Simulation summary

A (01-12) slab of Mg3 S2 Se1 [#164] was studied in r2SCAN, where its E_vac − E_VBM equals 5.21 eV.

Ti1 V3 [#129] was studied in PBEsol, where its calculated bandgap equals 0.00 eV.